Simulation summary

| Compound | System | Functional | Remark | Bader atomic charge q(Ru) in the electronic ground state [e] | Final-state partial charge on Ru from Bader analysis, including the charge of the core hole [e] |
|---|---|---|---|---|---|
| Ru(0001) (clean surface) | surface Ru atom (bonded to 9 Ru, and to 2 C of the adsorbate; 0.2 Å above the adsorbate-free surface's top heavy atom) beside the adsorbed product of the step Ru(dmbd)(CO)3 → Ru(dmbd)(CO)2* + CO* (dmbd = 2,3-dimethylbutadiene), areal coverage of 0.99 per square nanometer | r²SCAN on r²SCAN+rVV10 geometries | the product may have lower forms | 0.17 | -0.14 |